Calculated properties

With r²SCAN+rVV10, we obtain for the etch step *ZrF5 + HF(g) → *ZrF5-F + H (on 1 O) (HF splitting its H-F bond) on fluorinated monoclinic ZrO2(-111), with 18.0 F per nm² (1.33 nm² cell) (remark: a surface atom is also pulled from its site; the surface is metastable, as it has a lower form) a length of the new Zr-F bond in the product of 1.88 Å. With r²SCAN+rVV10, we obtain for the etch step (*O)3ZrF + HF(g) + H2O(g) → (*O)2ZrF2···*OH + H2O(g) (HF adding across the Zr-O back bond, with H2O as the proton's relay; Zr in place of the reacting Si atom) on α-cristobalite SiO2(101) at a single-silanol coverage of 4.9 groups/nm² (computational cell spanning 1.63 nm² in the surface plane) a length of the new Zr-F bond in the product of 1.96 Å and a length of the new O-H bond in the product of 0.97 Å.